Simulation summary

MACE-MPA-0 (machine-learned potential) run on Ru3Ni7 (C2/m) finished: bulk modulus B = 222 GPa
EAM (force field) run on AlAu7 (#139) finished: bulk modulus B = 149 GPa
PET-OMat-S (machine-learned potential) run on Zr2PbP (P63/mmc) finished: bulk modulus B = 93 GPa
EAM (force field) run on Fe4CoPd2Ni (I4/mmm) finished: bulk modulus B = 153 GPa